Simulation summary

Within MACE-MPA-0 (machine-learned potential), a neutral O vacancy (VO) (site 2 of 4) in monoclinic Sn₃HfO₈ (#10) (24-atom cell, chemical potentials of the pure elements) is found to have a formation energy of 4.21 eV.